Simulation summary

CaLa₂NPt (space group P4/mmm)
functional: PET-MAD-S 1.6 (machine-learned potential)
E_form: -1.00 eV per atom

AsCa₂Rh₃ (space group R3̄m)
functional: r²SCAN+rVV10
E_form: -0.73 eV per atom

Co₂CuIn₆Pd₃ (space group R3̄)
functional: r²SCAN
E_form: -0.09 eV per atom

Cu₂S₄SiZn (space group Pmn2₁)
functional: GGA-PBEsol
E_form: -0.60 eV per atom

Na2TlAsSe4 (space group I-42m)
functional: PET-OMat-S (machine-learned potential)
E_form: -0.54 eV per atom

As₂AuCs₄Li (space group C2/m)
functional: GGA-PBEsol
E_form: -0.49 eV per atom

HfSnTi₂ (space group Pmmm)
functional: PET-MAD-S 1.6 (machine-learned potential)
E_form: -0.23 eV per atom

S₂Se₃Sn₃Te (space group P1)
functional: r²SCAN
remark: doubtful: it includes the strain energy of another functional's geometry
E_form: -0.39 eV per atom

O₆SbScSr₂ (space group C2/m)
functional: SevenNet-l3i5 (machine-learned potential)
E_form: -2.70 eV per atom

Ag₂Al₂S₂SeTe (space group P1)
functional: PET-OMAD-S (machine-learned potential)
E_form: -0.57 eV per atom

AgPt₂Zn (space group I4̄m2)
functional: GGA-PBEsol
E_form: -0.16 eV per atom

Na4SrP2 (space group R-3m)
functional: HSE
E_form: -0.57 eV per atom

MoAl2Cu (space group Pmmm)
functional: DFT-LDA
remark: doubtful: it includes the strain energy of another functional's geometry
E_form: -0.13 eV per atom

AgS₃SrY (space group Cmcm)
functional: GGA-PBEsol
E_form: -1.68 eV per atom

Mg₂RuZn (space group Imm2)
functional: SCAN
remark: doubtful: it includes the strain energy of another functional's geometry
E_form: -0.13 eV per atom

AlGaIn₃P₅ (space group Cm)
functional: r²SCAN
E_form: -0.47 eV per atom

SbTaTi₂ (space group P4/mmm)
functional: MACE-MPA-0 (machine-learned potential)
E_form: -0.30 eV per atom

AlAs₂Ga₂N (space group Imm2)
functional: r²SCAN
E_form: -0.42 eV per atom

NbNi (space group P4/mmm)
functional: DFT-LDA
E_form: -0.15 eV per atom
observed: NbNi (phase not stated): formation enthalpy = -45.2 kJ/mol, or -0.234 eV/atom

CaSrTe₃Zn (space group Cmcm)
functional: PET-OMAD-S (machine-learned potential)
E_form: -1.22 eV per atom

As₂Pd₂Y (space group P3̄m1)
functional: LAK
E_form: -0.78 eV per atom

CsRb2InCl4 (space group P2/m)
functional: HSE
E_form: -1.74 eV per atom

BaBr₂MgO₂Pb (space group Cm)
functional: SevenNet-l3i5 (machine-learned potential)
E_form: -1.95 eV per atom

Rb3AuSeS (space group R3c)
functional: PET-OMAD-S (machine-learned potential)
E_form: -0.93 eV per atom